Simulation summary

## rhombohedral Tl₄HfTe₄ (space group R3̄, #148)
r2SCAN+rVV10 results
Te 5p PDOS per atom integrated over occupied states: 4.4
normalized first moment of the occupied Te 5p projected density of states about the VBM: -2.24 eV